{"compound": "α-cristobalite SiO₂(101) surface with 4.9 single silanol groups per nm²", "system": "gain peak (mostly the antisymmetric C-H stretch of CH3 bonded to N) in the infrared difference spectrum (after less before, reacting groups only, field normal to the surface, 20 cm-1 line width) of the step O-HfCl3* + Me2NNH2 → O-HfCl2(NHNMe2)* + HCl (earlier: HfCl4 binds at O-H and loses Cl as HCl), in-plane cell area of 1.6 nm²", "method": "r²SCAN+rVV10", "remark": "such values missed their lab check in r2SCAN+rVV10; the product may have lower forms", "harmonic vibrational frequency [1/cm]": 3152}
{"compound": "monoclinic HfO₂", "space_group": "P2₁/c, #14", "system": "complex formed by H in an interstitial position and a Mg dopant on a Hf site, μ_tot(q = 0) = 1 μB, μ_tot(q = -1) = 0 μB", "method": "HSE", "remark": "one charge is never the lowest (negative U); the host also self-traps holes; from an extrapolated curve; such barriers missed their lab check, and real ones can be far lower", "classical hole capture barrier at charge -1 from the configuration coordinate diagram [eV]": 0.07, "Marcus barrier for valence-band hole capture by the -1 charge state [eV]": 0.10}
{"compound": "CH₂CCHCHCHCCH/Rh(100)", "method": "rev-vdW-DF2", "adsorption zero-point energy difference, adsorbed minus free state [eV]": 0, "net adsorbate charge (Bader partitioning of the electron density) [e]": -0.68, "change in work function due to adsorption of one adsorbate per 1.16 nm² [eV]": -0.81, "highest-frequency harmonic mode of the adsorbate [1/cm]": 3031}
{"compound": "gaseous SnMe(NMe2)3", "system": "name: tris(dimethylamido)(methyl)tin", "method": "G0W0@ωB97X-D3(BJ)//ωB97X-D3(BJ)", "ionization energy of occupied level 1, counted from the highest, degenerate levels grouped [eV]": 7.8}
{"compound": "S monomer on monolayer WS₂", "method": "transition-state theory on r²SCAN+rVV10", "remark": "this method missed its lab check on barriers; assumes that the spin changes freely along the path", "hopping rate per path in the easiest direction at 25 °C [s⁻¹]": 7.8e-13, "hopping rate per path in the easiest direction at 100 °C [s⁻¹]": 1.1e-07, "hopping rate per path in the easiest direction at 250 °C [s⁻¹]": 0.085, "hopping rate per path in the easiest direction at 400 °C [s⁻¹]": 160}
{"compound": "niobium boride NbB₂", "space_group": "P6/mmm, #191", "system": "Hᵢ diffusion", "method": "r²SCAN+rVV10 on rescaled r²SCAN geometries", "remark": "not checked against measurements; the real crystal is probably full of vacancies, unlike this ideal one", "migration barrier for 3D diffusion without ZPE correction [eV]": 1.20, "energy barrier to diffusion in 3D with zero-point vibrational energy from r2SCAN [eV]": 1.18}
{"compound": "a-InGaZnO (In:Ga:Zn = 2:1:3)", "system": "O atom (bonded to 1 In and 3 Zn; 3.29 Å from the defect) at interstitial H (charge -1; as H on metal; nearest metals Zn at 1.7 Å, In at 1.9 Å, Zn at 2.9 Å, Zn at 3.4 Å and Ga at 3.5 Å)", "method": "HSE06 on r²SCAN geometries", "remark": "such values missed their lab check; a learned potential made the glass; usually not the lowest form at this charge; includes a lasting rearrangement of the glass", "¹⁷O quadrupole coupling C_Q (eQV_zz/h) [MHz]": 3.03}
{"compound": "otherwise H-terminated Si(001)-(2×1) with rebonded SB steps", "system": "reaction SiH2Cl2(g) → SiH2Cl* + Cl* (dissociative adsorption) at two neighbouring rebonded atoms at a step's foot (bare Si and bare Si), A = 4.73 nm² per surface cell", "method": "r²SCAN+rVV10", "remark": "not checked against measurements", "adsorption energy before reaction (negative if bound) [eV]": -0.35, "energy of reaction, from isolated reactants to product [eV]": -2.54}
{"compound": "Aurivillius-phase SrBi₂Ta₂O₉", "space_group": "Cmc2₁, #36", "system": "Sb dopant on a Sr site, using elemental reference phases for the atomic chemical potentials", "method": "HSE", "remark": "not checked against measurements", "defect formation energy at the valence band maximum (q = +3) [eV]": 0.11}
{"compound": "wet chemical oxidation of the Si-Si bond of SiF₃-SiH₂OH (Si cluster model) with aqueous H₂O₂", "system": "multistep oxidation in 1 M etchant with 3 extra explicit solvent waters", "method": "ωB97M-V/SMD//B3LYP-D4", "remark": "this method missed its lab check", "ΔE_elec of the reactant complex vs. separated reactants [kJ mol⁻¹]": -40.6, "relative electronic energy of TS1 (Si–O bond forming, separated reactants = 0) [kJ mol⁻¹]": -32.3, "electronic energy ΔE of the first intermediate (an adduct) with the separated reactants as zero [kJ mol⁻¹]": -32.3, "ΔE_elec of the H-transfer transition state TS2 vs. separated reactants [kJ mol⁻¹]": -32.0, "E_elec rel. to isolated reactants (2nd intermediate, adduct) [kJ mol⁻¹]": -40.3, "electronic energy of the third transition state relative to the separated reactants (2 Si-O bonds form, Si-Si breaks, O-O breaks and H transfer) [kJ/mol]": -8.1}
{"compound": "clean, distorted cubic TaN(100) surface", "system": "surface Ta atom (bonded to 4 N, and to Se of the adsorbate; 0.6 Å below the adsorbate-free surface's top heavy atom) beside reacted H2Se (split into HSe (on Ta) and H (on N)), surface coverage 0.65 nm⁻²", "method": "r²SCAN+rVV10", "remark": "the thin slab distorts; the surface is metastable, as it has a lower form; other products may be lower", "d_min(Ta–N) [Å]": 2.21, "d_max(Ta–N) [Å]": 2.29, "Ta–Se bond length to the adsorbate [Å]": 2.96}
{"compound": "gaseous SiCl3(OPh)", "system": "name: trichloro(phenoxy)silane", "method": "G0W0@ωB97X-D3(BJ)//ωB97X-D3(BJ)", "ionization energy of occupied level 13, counted from the highest, degenerate levels grouped [eV]": 14.9, "ionization energy of occupied level 14, counted from the highest, degenerate levels grouped [eV]": 15.0, "ionization energy of occupied level 15, counted from the highest, degenerate levels grouped [eV]": 15.4, "ionization energy of occupied level 16, counted from the highest, degenerate levels grouped [eV]": 15.6, "ionization energy of occupied level 17, counted from the highest, degenerate levels grouped [eV]": 16.1, "ionization energy of occupied level 18, counted from the highest, degenerate levels grouped [eV]": 16.6}